Computed values

Hf3NiRu2GaAl2 [Amm2]; r2SCAN; nearest-neighbour Ni–Al distance: 2.44 Å; nearest-neighbour Ni–Ga distance: 2.46 Å; nearest-neighbour Ru–Al distance: 2.69 Å; nearest-neighbour Hf–Ru distance: 2.73 Å
C7H9ClO3 [P21]; r²SCAN+rVV10; nearest-neighbour H–O distance: 0.97 Å; nearest-neighbour C–H distance: 1.08 Å; nearest-neighbour C–O distance: 1.23 Å; C–C nearest-neighbor distance: 1.34 Å; nearest-neighbour C–Cl distance: 1.72 Å